Calculated properties

r²SCAN gives a neutral Ni vacancy in orthorhombic MnNiGe (space group Pnma) (24-atom cell, from the pure elements) a formation energy of 1.10 eV.
r²SCAN predicts that a Vac_{Sn}^0 center in Ti2NbSn (space group P4/mmm) (32-atom host supercell, chemical potentials taken from the elemental phases) has a formation energy of 4.16 eV.